{"compound": "rhombohedral Sc-Ir-Ni compound Sc2IrNi3", "space_group": "R-3m", "method": "DFT-r2SCAN", "N(E) within ~0.4 eV of EF [states/eV per atom]": 0.831}